Al2Te2Se [#9], Al-site Zn (Zn_Al) / r2SCAN+rVV10, against HSE06's band edges / ionisation energy of the Zn acceptor (E_A − E_VBM): 0.63 eV / ionisation energy of the defect's deepest level with respect to the closer band edge: 0.63 eV